Computed values

At the r²SCAN level, WCo3 (space group I4/mmm) shows a magnetic moment per atom of 0.00 Bohr magnetons per atom. At the r²SCAN level, Ta2Ni3Al (space group P63/mmc) shows a Ta spin moment magnitude (with SOC) of 0.43 μB, a Ni spin moment magnitude (with SOC) of 0.39 μB and a net μ_spin (SOC) of 2.28 μB per formula unit. At the r²SCAN level, W₃Cr (space group Fm3̄m, cubic) shows a Re εr at 633 nm wavelength of 5.6 and an imaginary part of the dielectric function at 633 nm of 25. At the HSE06 level, Ni₄Pt₃ (space group I4/mmm, tetragonal) shows a calculated energy band gap of 0.00 eV. At the r²SCAN level, RaPb₃F₈ (space group I4/mmm, tetragonal) shows an E_above_hull of 12 meV atom⁻¹, a cohesive energy of the solid of 4.34 eV per atom, a mass per unit volume of 7.55 g/cm3 and a formation energy E_f calculated with spin–orbit coupling (SOC) of -2.826 eV per atom. At the r²SCAN level, GdNi₁₂B₆ (space group R3̄m, rhombohedral) shows an average Bader charge of Gd of 1.75 e, an average Bader charge of Ni of -0.01 e and an average Bader charge of B of -0.28 e. According to r2SCAN + SOC, Ir₂CrSi (space group I4/mmm, tetragonal) has a Cr orbital moment for magnetization along the c axis of 0.042 μB and a Cr orbital moment for magnetization along the a axis of 0.077 μB. According to r2SCAN+rVV10, C₂₁H₄₀N₈O₁₁ (space group P1, triclinic) has a C 2p orbital occupancy per atom of 2.5, a carbon 2p band centre (filled states only, valence band top at zero) of -5.05 eV, a H 1s orbital occupancy per atom of 0.6, a hydrogen 1s band centre (filled states only, valence band top at zero) of -5.68 eV, an O 2p orbital occupancy per atom of 4.8 and an oxygen 2p band centre (filled states only, valence band top at zero) of -3.14 eV.